Compound	Space group	Method	Result
SnCd2S4	Imma, no. 74	an optimally tuned hybrid (PBE-based, with a spin-orbit correction)	calculated E_g^dir − E_g (optimally tuned hybrid) 0.12 eV
lithium orthoplumbate (Li4PbO4)	P-43m, no. 215	an optimally tuned hybrid (PBE-based, with a spin-orbit correction)	calculated E_g^dir − E_g (optimally tuned hybrid) 0.00 eV
H30Si14C6O25	P1	an optimally tuned hybrid (PBE-based)	calculated E_g^dir − E_g (optimally tuned hybrid) 0.02 eV; tuned short-range exact-exchange mixing parameter 38.7 %; second central moment of the Wannier function used in the tuning procedure 1.38 Å²
Cs3OCl	R-3, no. 148	an optimally tuned hybrid (PBE-based, with a spin-orbit correction)	calculated E_g^dir − E_g (optimally tuned hybrid) 0.05 eV
Ba3GeWO8	R3m	an optimally tuned hybrid (PBE-based, with a spin-orbit correction)	calculated E_g^dir − E_g (optimally tuned hybrid) 0.02 eV
HfAs2O6F2	P-3, no. 147	an optimally tuned hybrid (PBE-based, with a spin-orbit correction)	calculated E_g^dir − E_g (optimally tuned hybrid) 0.04 eV
LaCO	C2/m, no. 12	an optimally tuned hybrid (PBE-based, with a spin-orbit correction)	calculated E_g^dir − E_g (optimally tuned hybrid) 0.00 eV
ZnCuBS3	C222_1, no. 20	an optimally tuned hybrid (PBE-based, with a spin-orbit correction)	calculated E_g^dir − E_g (optimally tuned hybrid) 0.44 eV
CuKTe	P6_3/mmc, no. 194	an optimally tuned hybrid (PBE-based, with a spin-orbit correction)	calculated E_g^dir − E_g (optimally tuned hybrid) 0.00 eV
CaSi2B2O8	Pnma	an optimally tuned hybrid (PBE-based)	calculated E_g^dir − E_g (optimally tuned hybrid) 0.00 eV; tuned short-range exact-exchange mixing parameter 37.0 %; second central moment of the Wannier function used in the tuning procedure 0.81 Å²
alpha-cuprous aluminum tetrachloride	-	an optimally tuned hybrid (PBE-based, with a spin-orbit correction)	calculated E_g^dir − E_g (optimally tuned hybrid) 0.11 eV
Pb2InSbO6	R3	an optimally tuned hybrid (PBE-based, with a spin-orbit correction)	calculated E_g^dir − E_g (optimally tuned hybrid) 0.86 eV
KRbO2	Imm2, no. 44	an optimally tuned hybrid (PBE-based, with a spin-orbit correction)	calculated E_g^dir − E_g (optimally tuned hybrid) 0.10 eV
LiAlC2N4	Pbcn, no. 60	an optimally tuned hybrid (PBE-based)	calculated E_g^dir − E_g (optimally tuned hybrid) 0.02 eV; tuned short-range exact-exchange mixing parameter 35.3 %; second central moment of the Wannier function used in the tuning procedure 3.23 Å²
HgBaSe2	Amm2, no. 38	an optimally tuned hybrid (PBE-based, with a spin-orbit correction)	calculated E_g^dir − E_g (optimally tuned hybrid) 0.16 eV
AlO(OH)	Fdd2	an optimally tuned hybrid (PBE-based)	calculated E_g^dir − E_g (optimally tuned hybrid) 0.00 eV; tuned short-range exact-exchange mixing parameter 34.7 %; second central moment of the Wannier function used in the tuning procedure 0.88 Å²
Cs2P4O11	C2, no. 5	an optimally tuned hybrid (PBE-based, with a spin-orbit correction)	calculated E_g^dir − E_g (optimally tuned hybrid) 0.00 eV
Cs2UO4	I4/mmm	an optimally tuned hybrid (PBE-based, with a spin-orbit correction)	calculated E_g^dir − E_g (optimally tuned hybrid) 0.44 eV
CsLaHgS3	Cmcm	an optimally tuned hybrid (PBE-based, with a spin-orbit correction)	calculated E_g^dir − E_g (optimally tuned hybrid) 0.00 eV
ZnLaPO	P4/nmm, no. 129	an optimally tuned hybrid (PBE-based, with a spin-orbit correction)	calculated E_g^dir − E_g (optimally tuned hybrid) 0.00 eV
ScTlS2	P6_3/mmc, no. 194	an optimally tuned hybrid (PBE-based, with a spin-orbit correction)	calculated E_g^dir − E_g (optimally tuned hybrid) 1.36 eV
Sc2(SO4)3	R-3c	an optimally tuned hybrid (PBE-based)	calculated E_g^dir − E_g (optimally tuned hybrid) 0.06 eV; tuned short-range exact-exchange mixing parameter 39.8 %; second central moment of the Wannier function used in the tuning procedure 3.02 Å²
AlMgLiH6	P321, no. 150	an optimally tuned hybrid (PBE-based)	calculated E_g^dir − E_g (optimally tuned hybrid) 0.23 eV; tuned short-range exact-exchange mixing parameter 44.5 %; second central moment of the Wannier function used in the tuning procedure 1.17 Å²
defect chalcopyrite Al2CdTe4	-	an optimally tuned hybrid (PBE-based, with a spin-orbit correction)	calculated E_g^dir − E_g (optimally tuned hybrid) 0.02 eV